r2SCAN meta-GGA predicts that orthorhombic CaAg₂SnSe₄ [Imma, No. 74] has a volume per atom of 23.4 A^3/atom.